Simulation summary

Calculations on dissociative ionization of gaseous Ge(SH)4 by electron impact to give Ge(SH)3 + SH⁺ + 2 e⁻ with B2GP-PLYP-D3(BJ)//ωB97X-D3(BJ) (remark: not checked against measurements) yield a 0 K thermochemical threshold energy of 13.36 eV.
With B2GP-PLYP-D3(BJ)//ωB97X-D3(BJ), we obtain for the gas-phase ion-pair formation e⁻ + Rh(MeCp)(C2H4) → Rh(MeCp)⁻ + C2H4⁺ + e⁻ (remark: not checked against measurements) a 0 K thermochemical threshold energy of 11.93 eV.
With PBE0-D3(BJ)//ωB97X-D3(BJ), we obtain for the gas-phase ion-pair process e⁻ + Se(NH2)2 → Se(NH2)⁺ + NH2⁻ + e⁻ (remark: not checked against measurements) a 0 K thermochemical threshold energy of 10.31 eV.
Calculations on the gas-phase dissociative ionization e⁻ + n-C3F7I → CF2ICF2 + CF3⁺ + 2 e⁻ (parent molecule: heptafluoro-1-iodopropane) with PBE0-D3(BJ)//ωB97X-D3(BJ) yield a 0 K thermochemical threshold energy of 12.64 eV.
Calculations on the gas-phase dissociative electron attachment e⁻ + HfMeF → HfMe⁻ + F with ωB97M-V//ωB97X-D3(BJ) (remark: not checked against measurements; the spin-orbit correction may lower a closed shell slightly too much) yield a 0 K thermochemical threshold energy of 6.83 eV.
With ωB97M-V//ωB97X-D3(BJ), we obtain for the gas-phase ion-pair formation e⁻ + BCl(NEtMe) → B(NEtMe)⁺ + Cl⁻ + e⁻ (remark: not checked against measurements) a 0 K thermochemical threshold energy of 8.17 eV.
Calculations on the PdO⁺ + O + 2e⁻ channel in electron ionization of gaseous PdO2 with ωB97M-V//ωB97X-D3(BJ) (remark: not checked against measurements; a ground state's spin is unsure; spin-contaminated) yield a 0 K thermochemical threshold energy of 11.19 eV.
Calculations on the HfCl2⁺ + O + 2e⁻ channel in electron ionization of gaseous HfOCl2 with PBE0-D3(BJ)//ωB97X-D3(BJ) (remark: not checked against measurements) yield a 0 K thermochemical threshold energy of 14.56 eV.
With PBE0-D3(BJ)//ωB97X-D3(BJ), we obtain for the gas-phase ion-pair formation e⁻ + Si(NMe2)(OH) → Si(OH)⁺ + NMe2⁻ + e⁻ (remark: not checked against measurements) a 0 K thermochemical threshold energy of 10.23 eV.
With B2GP-PLYP-D3(BJ)//ωB97X-D3(BJ), we obtain for the dissociative (e,2e) reaction of gas-phase CrBr3 leading to neutral CrBr2 and the Br⁺ ion (remark: not checked against measurements) a 0 K thermochemical threshold energy of 13.99 eV.
Calculations on the gas-phase dissociative ionization e⁻ + TiCp(OH)3 → Ti(OH)3 + Cp⁺ + 2 e⁻ with PBE0-D3(BJ)//ωB97X-D3(BJ) (remark: not checked against measurements) yield a 0 K thermochemical threshold energy of 11.11 eV.
With B2GP-PLYP-D3(BJ)//ωB97X-D3(BJ), we obtain for the gas-phase dissociative electron attachment e⁻ + ZrCl4(NCMe) → ZrCl4⁻ + MeCN (NCMe: acetonitrile) (remark: not checked against measurements) a 0 K thermochemical threshold energy of -0.75 eV.
With r²SCAN-D4//ωB97X-D3(BJ), we obtain for the gas-phase ion-pair formation e⁻ + CuCl(py) → CuCl⁻ + pyridine⁺ + e⁻ (py: pyridine) (remark: not checked against measurements) a 0 K thermochemical threshold energy of 9.46 eV.
With ωB97M-V//ωB97X-D3(BJ), we obtain for the gas-phase EI fragmentation of SnH2(NH2) giving [SnH2]⁺ (a loose complex of fragments) + NH2 + 2e⁻ (remark: not checked against measurements) a 0 K thermochemical threshold energy of 9.80 eV.
With CCSD(T)//ωB97X-D3(BJ), we obtain for the gas-phase dissociative ionization e⁻ + PH2(NHtBu) → PH2⁺ + NHtBu + 2 e⁻ (remark: not checked against measurements) a 0 K thermochemical threshold energy of 12.83 eV.
With r²SCAN-D4//ωB97X-D3(BJ), we obtain for the dissociative (e,2e) reaction of gas-phase SF3Br leading to neutral SF3 and the Br⁺ ion (remark: not checked against measurements) a 0 K thermochemical threshold energy of 13.65 eV.
With PBE0-D3(BJ)//ωB97X-D3(BJ), we obtain for dissociative electron capture by gaseous SnBrI to give SnBr⁻ and atomic iodine (remark: not checked against measurements) a 0 K thermochemical threshold energy of 1.30 eV.
Calculations on the gas-phase dissociative ionization e⁻ + AlMe(OMe)2 → AlMe(OMe)⁺ + OCH3 + 2 e⁻ with CCSD(T)//ωB97X-D3(BJ) (remark: not checked against measurements) yield a 0 K thermochemical threshold energy of 11.39 eV.
Calculations on the reaction InF2(g) + e⁻ → InF(g) + F⁻(g) with PBE0-D3(BJ)//ωB97X-D3(BJ) (remark: not checked against measurements) yield a 0 K thermochemical threshold energy of -0.69 eV.
Calculations on the gas-phase dissociative ionization e⁻ + Ge(OH)(acac) → Ge(OH) + acac⁺ (rearranged) + 2 e⁻ (acac: acetylacetonato) with PBE0-D3(BJ)//ωB97X-D3(BJ) (remark: not checked against measurements) yield a 0 K thermochemical threshold energy of 12.37 eV.
With ωB97M-V//ωB97X-D3(BJ), we obtain for the gas-phase dissociative electron attachment e⁻ + InCl(OH2) → In(OH2)⁻ (as loosely held pieces) + Cl (remark: not checked against measurements) a 0 K thermochemical threshold energy of 4.19 eV.
With r²SCAN-D4//ωB97X-D3(BJ), we obtain for the reaction TaCl2Br3(g) + e⁻ → TaCl2Br2(g) + Br⁻(g) (remark: not checked against measurements) a 0 K thermochemical threshold energy of -0.27 eV.
Calculations on the MnH(CO)⁻ + CO channel of dissociative attachment to MnH(CO)2 in the gas phase with PBE0-D3(BJ)//ωB97X-D3(BJ) (remark: not checked against measurements; a ground state's spin is unsure) yield a 0 K thermochemical threshold energy of 0.16 eV.
Calculations on the dissociative (e,2e) reaction of gas-phase HfCl4(OH2) leading to neutral HfCl3(OH2) and the Cl⁺ ion with PBE0-D3(BJ)//ωB97X-D3(BJ) (remark: not checked against measurements) yield a 0 K thermochemical threshold energy of 18.07 eV.
With ωB97M-V//ωB97X-D3(BJ), we obtain for the RuCl2Br⁺ + Br + 2e⁻ channel in electron ionization of gaseous RuCl2Br2 (remark: not checked against measurements; a ground state's spin is unsure) a 0 K thermochemical threshold energy of 11.39 eV.
Calculations on the gas-phase ion-pair formation e⁻ + AsO2 → AsO⁺ + O⁻ + e⁻ with B2GP-PLYP-D3(BJ)//ωB97X-D3(BJ) (remark: not checked against measurements) yield a 0 K thermochemical threshold energy of 10.46 eV.
With r²SCAN-D4//ωB97X-D3(BJ), we obtain for the gas-phase dissociative electron attachment e⁻ + SnMe3(OPh) → SnMe3⁻ + OPh (remark: not checked against measurements) a 0 K thermochemical threshold energy of 1.24 eV.
Calculations on the gas-phase dissociative ionization e⁻ + GeMe2(NH2) → GeMe(NH2)⁺ + CH3 + 2 e⁻ with ωB97M-V//ωB97X-D3(BJ) (remark: not checked against measurements) yield a 0 K thermochemical threshold energy of 9.60 eV.
Calculations on the gas-phase dissociative ionization e⁻ + PMe2(iPr) → PMe(iPr) + CH3⁺ + 2 e⁻ with B2GP-PLYP-D3(BJ)//ωB97X-D3(BJ) (remark: not checked against measurements) yield a 0 K thermochemical threshold energy of 12.82 eV.
Calculations on the gas-phase ion-pair formation e⁻ + tmeda → (CH3)2NCH2CH2N(CH2)CH3⁺ + H⁻ + e⁻ (parent molecule: tetramethylethylenediamine) with r²SCAN-D4//ωB97X-D3(BJ) (remark: not checked against measurements) yield a 0 K thermochemical threshold energy of 8.20 eV.
With PBE0-D3(BJ)//ωB97X-D3(BJ), we obtain for the gas-phase dissociative ionization e⁻ + GeH3(vinyl) → GeH2(vinyl) + H⁺ + 2 e⁻ (remark: not checked against measurements) a 0 K thermochemical threshold energy of 17.00 eV.
With CCSD(T)//ωB97X-D3(BJ), we obtain for the gas-phase dissociative electron attachment e⁻ + BEtCl2 → BCl2 + C2H5⁻ (remark: not checked against measurements) a 0 K thermochemical threshold energy of 4.60 eV.